DFT results

Formula & System & Method & Remark & Result \\
\hline
an adlayer of AlF on Al/Rh-terminated RhAl(110) & 1.01 nm² cell & RPBE//rev-vdW-DF2 & not checked against measurements & coverage-averaged adsorption energy at 11.9/nm², per adsorbate, negative when stable -2.00 eV \\
an adlayer of dmbd on Ru/Si-terminated CsCl-type RuSi(110) & 1.7 nm² cell, dmbd: 2,3-dimethylbutadiene & optB88-vdW//rev-vdW-DF2 & not checked against measurements; a forced packing, past saturation & coverage-averaged adsorption energy at 2.9/nm², per adsorbate, negative when stable -0.71 eV; coverage-averaged adsorption energy at 4.1/nm², per adsorbate, negative when stable -0.13 eV \\
NO on NiAl(110) with mixed Al/Ni termination & cell cross-section 0.94 nm^2 & rev-vdW-DF2 & not checked against measurements & coverage-averaged adsorption energy at 1.1/nm², per adsorbate, negative when stable -2.03 eV; coverage-averaged adsorption energy at 2.1/nm², per adsorbate, negative when stable -1.94 eV; coverage-averaged adsorption energy at 4.3/nm², per adsorbate, negative when stable -1.82 eV; coverage-averaged adsorption energy at 5.3/nm², per adsorbate, negative when stable -1.75 eV; coverage-averaged adsorption energy at 13.8/nm², per adsorbate, negative when stable -1.45 eV; coverage-averaged adsorption energy at 14.9/nm², per adsorbate, negative when stable -1.36 eV \\
C6H6 adsorbed on Mo(321) & cell cross-section 1.67 nm^2 & RPBE//rev-vdW-DF2 & not checked against measurements; a forced packing, past saturation & coverage-averaged adsorption energy at 3.0/nm², per adsorbate, negative when stable 0.04 eV \\
adlayer of tmeda on Si-terminated CoSi2(111) & 1.49 nm² cell, tmeda: tetramethylethylenediamine & r2SCAN+rVV10//rev-vdW-DF2 & not checked against measurements; lies above a mixture of thinner and denser layers in rev-vdW-DF2 & coverage-averaged adsorption energy at 2.0/nm², per adsorbate, negative when stable -1.43 eV \\
an adlayer of tmeda on Ni/Si-terminated NiSi(111) & 1.16 nm² cell, tmeda: tetramethylethylenediamine & optB88-vdW//rev-vdW-DF2 & not checked against measurements & coverage-averaged adsorption energy at 0.9/nm², per adsorbate, negative when stable -1.78 eV; coverage-averaged adsorption energy at 1.7/nm², per adsorbate, negative when stable -1.53 eV; coverage-averaged adsorption energy at 2.6/nm², per adsorbate, negative when stable -1.45 eV \\
CO adsorbed on Ir(111) & cell cross-section 1.03 nm^2 & RPBE//rev-vdW-DF2 & at best metastable in rev-vdW-DF2; a forced packing, past saturation & coverage-averaged adsorption energy at 18.4/nm², per adsorbate, negative when stable 0.21 eV \\
cycloocta-1,5-diene adlayer on Pt(111) & 1.29 nm² cell, cod: 1,5-cyclooctadiene & RPBE//rev-vdW-DF2 & not checked against measurements & coverage-averaged adsorption energy at 0.8/nm², per adsorbate, negative when stable -0.20 eV; coverage-averaged adsorption energy at 1.6/nm², per adsorbate, negative when stable 0.19 eV; coverage-averaged adsorption energy at 2.3/nm², per adsorbate, negative when stable 0.16 eV; coverage-averaged adsorption energy at 3.1/nm², per adsorbate, negative when stable 0.05 eV \\
CH3 overlayer on ZrSi2(021) (Si termination, c < a < b) & cell cross-section 0.92 nm^2 & optB88-vdW//rev-vdW-DF2 & not checked against measurements; the surface itself rearranges; at best metastable in rev-vdW-DF2; may be far too high, as forms that rebuild the surface were set aside & coverage-averaged adsorption energy at 12.0/nm², per adsorbate, negative when stable -1.73 eV \\
cycloocta-1,5-diene adlayer on Rh(111) & 1.01 nm² cell, cod: 1,5-cyclooctadiene & optB88-vdW//rev-vdW-DF2 & not checked against measurements; at best metastable in rev-vdW-DF2; a forced packing, past saturation & coverage-averaged adsorption energy at 5.0/nm², per adsorbate, negative when stable 1.13 eV \\
NO on TiN(100) with mixed N/Ti termination & cell cross-section 1.07 nm^2 & RPBE//rev-vdW-DF2 & not checked against measurements & coverage-averaged adsorption energy at 0.9/nm², per adsorbate, negative when stable -1.25 eV; coverage-averaged adsorption energy at 3.7/nm², per adsorbate, negative when stable -1.17 eV; coverage-averaged adsorption energy at 7.5/nm², per adsorbate, negative when stable -1.07 eV; coverage-averaged adsorption energy at 9.3/nm², per adsorbate, negative when stable -1.05 eV; coverage-averaged adsorption energy at 11.2/nm², per adsorbate, negative when stable -1.04 eV; coverage-averaged adsorption energy at 15.8/nm², per adsorbate, negative when stable -0.63 eV \\
NH3 adlayer/MoSi2(10-11) (hexagonal phase, Si-terminated) & cell cross-section 1.07 nm^2 & rev-vdW-DF2 & not checked against measurements & coverage-averaged adsorption energy at 0.9/nm², per adsorbate, negative when stable -0.95 eV \\
an adlayer of NO on Si-terminated NiSi2(111) & 1.15 nm² cell & rev-vdW-DF2 & not checked against measurements; the surface itself rearranges; at best metastable in rev-vdW-DF2; lies above a mixture of thinner and denser layers in rev-vdW-DF2 & coverage-averaged adsorption energy at 9.5/nm², per adsorbate, negative when stable -1.84 eV; coverage-averaged adsorption energy at 11.3/nm², per adsorbate, negative when stable -1.81 eV; coverage-averaged adsorption energy at 12.2/nm², per adsorbate, negative when stable -1.64 eV \\
AlCl adsorbed on Cu(111) & cell cross-section 0.9 nm^2 & RPBE//rev-vdW-DF2 & not checked against measurements; lies above a mixture of thinner and denser layers in rev-vdW-DF2 & coverage-averaged adsorption energy at 3.3/nm², per adsorbate, negative when stable -1.71 eV; coverage-averaged adsorption energy at 4.4/nm², per adsorbate, negative when stable -1.70 eV; coverage-averaged adsorption energy at 7.8/nm², per adsorbate, negative when stable -1.68 eV \\
CH3 on CoAl(110) with mixed Al/Co termination & cell cross-section 0.91 nm^2 & RPBE//rev-vdW-DF2 & not checked against measurements & coverage-averaged adsorption energy at 1.1/nm², per adsorbate, negative when stable -1.69 eV; coverage-averaged adsorption energy at 3.3/nm², per adsorbate, negative when stable -1.68 eV; coverage-averaged adsorption energy at 4.4/nm², per adsorbate, negative when stable -1.68 eV; coverage-averaged adsorption energy at 6.6/nm², per adsorbate, negative when stable -1.46 eV; coverage-averaged adsorption energy at 7.7/nm², per adsorbate, negative when stable -1.35 eV; coverage-averaged adsorption energy at 8.8/nm², per adsorbate, negative when stable -1.24 eV \\
overlayer of CO on Si-terminated TaSi2(10-12) & cell cross-section 1.53 nm^2 & r2SCAN+rVV10//rev-vdW-DF2 & not checked against measurements; lies above a mixture of thinner and denser layers in rev-vdW-DF2 & coverage-averaged adsorption energy at 7.9/nm², per adsorbate, negative when stable -1.05 eV \\
CO adlayer on the Si/Ti-terminated C54-TiSi2(131) surface (a < b < c) & cell cross-section 1.11 nm^2 & r2SCAN+rVV10//rev-vdW-DF2 & not checked against measurements & coverage-averaged adsorption energy at 0.9/nm², per adsorbate, negative when stable -1.93 eV; coverage-averaged adsorption energy at 3.6/nm², per adsorbate, negative when stable -1.58 eV; coverage-averaged adsorption energy at 5.4/nm², per adsorbate, negative when stable -1.41 eV; coverage-averaged adsorption energy at 7.2/nm², per adsorbate, negative when stable -1.38 eV; coverage-averaged adsorption energy at 9.0/nm², per adsorbate, negative when stable -1.29 eV; coverage-averaged adsorption energy at 10.9/nm², per adsorbate, negative when stable -1.15 eV \\
adsorbed layer of ethylbenzene (PhEt) molecules on the (10-15) face of Ru & 1.35 nm² cell, PhEt: ethylbenzene & rev-vdW-DF2 & not checked against measurements & coverage-averaged adsorption energy at 0.7/nm², per adsorbate, negative when stable -2.69 eV; coverage-averaged adsorption energy at 1.5/nm², per adsorbate, negative when stable -2.60 eV; coverage-averaged adsorption energy at 2.2/nm², per adsorbate, negative when stable -2.30 eV; coverage-averaged adsorption energy at 3.0/nm², per adsorbate, negative when stable -2.07 eV \\
overlayer of NO on Al-terminated Al3Ta(110) & cell cross-section 1.4 nm^2 & RPBE//rev-vdW-DF2 & not checked against measurements & coverage-averaged adsorption energy at 0.7/nm², per adsorbate, negative when stable -1.79 eV \\
overlayer of NH3 on Si-terminated NbSi2(10-12) & cell cross-section 1.53 nm^2 & RPBE//rev-vdW-DF2 & not checked against measurements & coverage-averaged adsorption energy at 0.7/nm², per adsorbate, negative when stable -0.46 eV \\
CO on IrAl(110) with mixed Al/Ir termination & cell cross-section 1.02 nm^2 & RPBE//rev-vdW-DF2 & not checked against measurements & coverage-averaged adsorption energy at 1.0/nm², per adsorbate, negative when stable -1.85 eV; coverage-averaged adsorption energy at 3.9/nm², per adsorbate, negative when stable -1.75 eV; coverage-averaged adsorption energy at 5.9/nm², per adsorbate, negative when stable -1.66 eV; coverage-averaged adsorption energy at 7.8/nm², per adsorbate, negative when stable -1.47 eV; coverage-averaged adsorption energy at 9.8/nm², per adsorbate, negative when stable -1.11 eV; coverage-averaged adsorption energy at 11.7/nm², per adsorbate, negative when stable -0.85 eV \\
an adlayer of CH3 on Al-terminated θ-CuAl2(001) & 1.46 nm² cell & optB88-vdW//rev-vdW-DF2 & not checked against measurements & coverage-averaged adsorption energy at 0.7/nm², per adsorbate, negative when stable -2.30 eV; coverage-averaged adsorption energy at 2.7/nm², per adsorbate, negative when stable -2.32 eV; coverage-averaged adsorption energy at 5.5/nm², per adsorbate, negative when stable -2.31 eV; coverage-averaged adsorption energy at 8.2/nm², per adsorbate, negative when stable -2.20 eV; coverage-averaged adsorption energy at 9.6/nm², per adsorbate, negative when stable -2.03 eV \\
IrSi(011) (Si termination, axes b < a < c) with a C2H4 adlayer & cell cross-section 1.57 nm^2 & rev-vdW-DF2 & not checked against measurements; at best metastable in rev-vdW-DF2; a forced packing, past saturation & coverage-averaged adsorption energy at 7.0/nm², per adsorbate, negative when stable -0.68 eV \\
overlayer of C6H6 on Si-terminated Mo3Si(110) & cell cross-section 2.03 nm^2 & RPBE//rev-vdW-DF2 & not checked against measurements & coverage-averaged adsorption energy at 0.5/nm², per adsorbate, negative when stable 0.25 eV; coverage-averaged adsorption energy at 1.0/nm², per adsorbate, negative when stable 0.25 eV; coverage-averaged adsorption energy at 1.5/nm², per adsorbate, negative when stable 0.26 eV; coverage-averaged adsorption energy at 2.0/nm², per adsorbate, negative when stable 0.27 eV; coverage-averaged adsorption energy at 2.5/nm², per adsorbate, negative when stable 0.24 eV; coverage-averaged adsorption energy at 3.0/nm², per adsorbate, negative when stable 0.27 eV \\
an adlayer of CH3 on Si-terminated Mo5Si3(110) & 1.01 nm² cell & optB88-vdW//rev-vdW-DF2 & not checked against measurements & coverage-averaged adsorption energy at 1.0/nm², per adsorbate, negative when stable -2.30 eV; coverage-averaged adsorption energy at 3.0/nm², per adsorbate, negative when stable -2.31 eV; coverage-averaged adsorption energy at 6.0/nm², per adsorbate, negative when stable -2.30 eV; coverage-averaged adsorption energy at 7.0/nm², per adsorbate, negative when stable -2.24 eV; coverage-averaged adsorption energy at 9.0/nm², per adsorbate, negative when stable -2.12 eV; coverage-averaged adsorption energy at 9.9/nm², per adsorbate, negative when stable -1.97 eV \\
AlCl adsorbed on Co(0001) & cell cross-section 0.85 nm^2 & optB88-vdW//rev-vdW-DF2 & not checked against measurements; at best metastable in rev-vdW-DF2; a forced packing, past saturation & coverage-averaged adsorption energy at 12.9/nm², per adsorbate, negative when stable -1.70 eV \\
CH3/t-WSi2(112), Si-terminated surface & cell cross-section 1.24 nm^2 & r2SCAN+rVV10//rev-vdW-DF2 & not checked against measurements; the surface itself rearranges; at best metastable in rev-vdW-DF2; a forced packing, past saturation & coverage-averaged adsorption energy at 12.9/nm², per adsorbate, negative when stable -1.33 eV; coverage-averaged adsorption energy at 13.7/nm², per adsorbate, negative when stable -1.12 eV \\
adlayer of CH3 on Al-terminated γ-TiAl(110) & cell cross-section 1.37 nm^2 & RPBE//rev-vdW-DF2 & not checked against measurements; the surface itself rearranges; at best metastable in rev-vdW-DF2; lies above a mixture of thinner and denser layers in rev-vdW-DF2; may be far too high, as forms that rebuild the surface were set aside & coverage-averaged adsorption energy at 13.9/nm², per adsorbate, negative when stable -0.78 eV \\
CH3 adsorbed on W(110) & cell cross-section 1.14 nm^2 & rev-vdW-DF2 & - & coverage-averaged adsorption energy at 0.9/nm², per adsorbate, negative when stable -2.71 eV; coverage-averaged adsorption energy at 3.5/nm², per adsorbate, negative when stable -2.73 eV; coverage-averaged adsorption energy at 5.3/nm², per adsorbate, negative when stable -2.63 eV; coverage-averaged adsorption energy at 7.0/nm², per adsorbate, negative when stable -2.44 eV; coverage-averaged adsorption energy at 8.8/nm², per adsorbate, negative when stable -2.29 eV; coverage-averaged adsorption energy at 10.5/nm², per adsorbate, negative when stable -2.06 eV \\
CO adlayer on Si-terminated MnP-type RhSi(011) (b < a < c) & cell cross-section 1.58 nm^2 & RPBE//rev-vdW-DF2 & not checked against measurements & coverage-averaged adsorption energy at 0.6/nm², per adsorbate, negative when stable -0.81 eV; coverage-averaged adsorption energy at 2.5/nm², per adsorbate, negative when stable -0.82 eV; coverage-averaged adsorption energy at 5.1/nm², per adsorbate, negative when stable -0.84 eV; coverage-averaged adsorption energy at 10.1/nm², per adsorbate, negative when stable -0.50 eV; coverage-averaged adsorption energy at 10.7/nm², per adsorbate, negative when stable -0.40 eV; coverage-averaged adsorption energy at 11.4/nm², per adsorbate, negative when stable -0.32 eV \\
surface-bound CO on the Ni-terminated (100) plane of delta-phase Ni2Si (unit-cell axes b < a < c) & cell cross-section 1.05 nm^2 & RPBE//rev-vdW-DF2 & not checked against measurements; at best metastable in rev-vdW-DF2; a forced packing, past saturation & coverage-averaged adsorption energy at 15.3/nm², per adsorbate, negative when stable 0.02 eV \\